Simulation summary

With PBEsol on HSE06 geometries, we obtain for Rh on the Zr site in m-ZrO2 (charge -2, spin 1/2, about C1 symmetry, nucleus: Zr with 7 O at 1.98 to 2.27 Å, 3.26 Å from the atom with the most spin) (remark: hardly checked against measurements for such a metal; this charge is never the stable one; the isotropic part is numerically unsure by about 3 MHz; the isotropic part lacks core polarization) an isotropic ⁹¹Zr hyperfine coupling a of 2.60 MHz.